Simulation summary

We ran r2SCAN on Na6CrP4 in P63mc and found that its occupation n_3d per Cr atom is 5.2, its Cr 3d-band center vs. VBM (occupied states) is -2.42 eV, its occupation n_3p per P atom is 4.2 and its P 3p-band center vs. VBM (occupied states) is -1.78 eV.
We ran r2SCAN on BaAg7Al5 in Imm2 and found that its occupation n_5p per Ba atom is 6.0, its barycentre of the filled part of the Ba 5p band referenced to the Fermi energy is -13.26 eV, its occupation n_4d per Ag atom is 9.8, its barycentre of the filled part of the Ag 4d band referenced to the Fermi energy is -5.29 eV, its occupation n_3p per Al atom is 2.6 and its barycentre of the filled part of the Al 3p band referenced to the Fermi energy is -3.47 eV.
We ran r2SCAN on Nb5Pd4Au in P4/mmm and found that its occupation n_4d per Nb atom is 4.2, its barycentre of the filled part of the Nb 4d band referenced to the Fermi energy is -2.19 eV, its occupation n_4d per Pd atom is 9.1, its barycentre of the filled part of the Pd 4d band referenced to the Fermi energy is -3.71 eV, its occupation n_5d per Au atom is 9.5 and its barycentre of the filled part of the Au 5d band referenced to the Fermi energy is -5.42 eV.
When C16H10CdN6S2 in P-1 is calculated with r2SCAN+rVV10, the occupation n_1s per H atom is 0.7, the H 1s-band center vs. VBM (occupied states) is -6.01 eV, the occupation n_3p per S atom is 4.4 and the S 3p-band center vs. VBM (occupied states) is -1.77 eV.
We ran r2SCAN+U on CsNaPuF6 in P-31c and found that its occupation n_5p per Cs atom is 6.0, its Cs 5p-band center vs. VBM (occupied states) is -5.84 eV, its occupation n_6d per Pu atom is 1.1, its Pu 6d-band center vs. VBM (occupied states) is -3.63 eV, its occupation n_5f per Pu atom is 4.6 and its Pu 5f-band center vs. VBM (occupied states) is -1.14 eV.
When C18H12Br2F4N2 in P-1 is calculated with r2SCAN+rVV10, the occupation n_2p per C atom is 2.7, the C 2p-band center vs. VBM (occupied states) is -4.84 eV, the occupation n_1s per H atom is 0.7, the H 1s-band center vs. VBM (occupied states) is -5.02 eV, the occupation n_2p per N atom is 3.6 and the N 2p-band center vs. VBM (occupied states) is -3.17 eV.
When Au2ZnIn in P4mm is calculated with r2SCAN, the occupation n_5d per Au atom is 9.7, the barycentre of the filled part of the Au 5d band referenced to the Fermi energy is -4.84 eV, the occupation n_3d per Zn atom is 10, the barycentre of the filled part of the Zn 3d band referenced to the Fermi energy is -7.55 eV, the occupation n_5s per In atom is 1.4 and the barycentre of the filled part of the In 5s band referenced to the Fermi energy is -5.82 eV.
When BaZnOTe in P63mc is calculated with r2SCAN+rVV10, the occupation n_5s per Te atom is 1.9, the Te 5s-band center vs. VBM (occupied states) is -10.62 eV, the occupation n_5p per Te atom is 5.1 and the Te 5p-band center vs. VBM (occupied states) is -1.96 eV.
We ran r2SCAN on Ba2ScTeO6 in Fm-3m and found that its occupation n_5p per Te atom is 1.5, its barycentre of the filled part of the Te 5p band referenced to the Fermi energy is -7.38 eV, its occupation n_2p per O atom is 5.0 and its barycentre of the filled part of the O 2p band referenced to the Fermi energy is -4.42 eV.
When BaMg2AuGe in I4mm is calculated with r2SCAN, the occupation n_4p per Ge atom is 4.2 and the barycentre of the filled part of the Ge 4p band referenced to the Fermi energy is -1.82 eV.
We ran r2SCAN on Nb6WIr in Amm2 and found that its occupation n_4d per Nb atom is 4.2, its barycentre of the filled part of the Nb 4d band referenced to the Fermi energy is -2.05 eV, its occupation n_5d per W atom is 4.9, its barycentre of the filled part of the W 5d band referenced to the Fermi energy is -2.07 eV, its occupation n_5d per Ir atom is 7.8 and its barycentre of the filled part of the Ir 5d band referenced to the Fermi energy is -3.57 eV.
When CrMn2Pd9 in P4/mmm is calculated with r2SCAN, the occupation n_3d per Cr atom is 4.8, the barycentre of the filled part of the Cr 3d band referenced to the Fermi energy is -1.87 eV, the occupation n_3d per Mn atom is 5.4, the barycentre of the filled part of the Mn 3d band referenced to the Fermi energy is -3.14 eV, the occupation n_4d per Pd atom is 9.4 and the barycentre of the filled part of the Pd 4d band referenced to the Fermi energy is -2.73 eV.
When Tl4I3F in Immm is calculated with r2SCAN+rVV10, the occupation n_6s per Tl atom is 1.9, the Tl 6s-band center vs. VBM (occupied states) is -4.17 eV, the occupation n_6p per Tl atom is 0.7, the Tl 6p-band center vs. VBM (occupied states) is -2.61 eV, the occupation n_5p per I atom is 5.2 and the I 5p-band center vs. VBM (occupied states) is -1.75 eV.
When KZn(BH4)3 in R3 is calculated with r2SCAN, the occupation n_1s per H atom is 1.0 and the H 1s-band center vs. VBM (occupied states) is -2.45 eV.
When SrZr3O4F6 in Fm-3m is calculated with r2SCAN, the occupation n_4d per Zr atom is 1.6, the Zr 4d-band center vs. VBM (occupied states) is -3.43 eV, the occupation n_2p per O atom is 4.9, the O 2p-band center vs. VBM (occupied states) is -1.60 eV, the occupation n_2p per F atom is 5.6 and the F 2p-band center vs. VBM (occupied states) is -3.26 eV.
We ran r2SCAN on Sr2Zn3In5 in P-4m2 and found that its occupation n_3d per Zn atom is 10, its barycentre of the filled part of the Zn 3d band referenced to the Fermi energy is -7.41 eV, its occupation n_5s per In atom is 1.3, its barycentre of the filled part of the In 5s band referenced to the Fermi energy is -5.61 eV, its occupation n_5p per In atom is 2.5 and its barycentre of the filled part of the In 5p band referenced to the Fermi energy is -2.79 eV.
When Fe2AsP3 in Pm is calculated with r2SCAN, the occupation n_3d per Fe atom is 7.0, the Fe 3d-band center vs. VBM (occupied states) is -1.65 eV, the occupation n_4s per As atom is 1.6, the As 4s-band center vs. VBM (occupied states) is -10.95 eV, the occupation n_4p per As atom is 3.4 and the As 4p-band center vs. VBM (occupied states) is -3.81 eV.
We ran r2SCAN+rVV10 on C10H14Cu2N4O8 in P-1 and found that its occupation n_2p per N atom is 3.3, its N 2p-band center vs. VBM (occupied states) is -5.73 eV, its occupation n_1s per H atom is 0.5 and its H 1s-band center vs. VBM (occupied states) is -6.84 eV.
We ran r2SCAN on Sr3MgZn3 in Cmcm and found that its occupation n_3d per Zn atom is 10 and its barycentre of the filled part of the Zn 3d band referenced to the Fermi energy is -7.30 eV.
When Na5LiCl6 in C2/m is calculated with r2SCAN, the occupation n_3p per Cl atom is 5.8 and the Cl 3p-band center vs. VBM (occupied states) is -0.86 eV.
When NaCdIrCl6 in P-31c is calculated with r2SCAN+rVV10, the occupation n_4d per Cd atom is 10, the Cd 4d-band center vs. VBM (occupied states) is -7.75 eV, the occupation n_5d per Ir atom is 7.4, the Ir 5d-band center vs. VBM (occupied states) is -2.21 eV, the occupation n_3p per Cl atom is 5.5 and the Cl 3p-band center vs. VBM (occupied states) is -3.13 eV.
When ScMgIr2 in Fm-3m is calculated with r2SCAN, the occupation n_3d per Sc atom is 1.9, the barycentre of the filled part of the Sc 3d band referenced to the Fermi energy is -2.59 eV, the occupation n_5d per Ir atom is 8.3 and the barycentre of the filled part of the Ir 5d band referenced to the Fermi energy is -2.32 eV.
When CsGeTaS5 in P-1 is calculated with r2SCAN+rVV10, the occupation n_3p per S atom is 4.6 and the S 3p-band center vs. VBM (occupied states) is -2.04 eV.
When Sr2RhAu3In4 in P-4m2 is calculated with r2SCAN, the occupation n_4d per Rh atom is 8.6, the barycentre of the filled part of the Rh 4d band referenced to the Fermi energy is -1.82 eV, the occupation n_5d per Au atom is 9.6, the barycentre of the filled part of the Au 5d band referenced to the Fermi energy is -4.90 eV, the occupation n_5s per In atom is 1.4 and the barycentre of the filled part of the In 5s band referenced to the Fermi energy is -5.67 eV.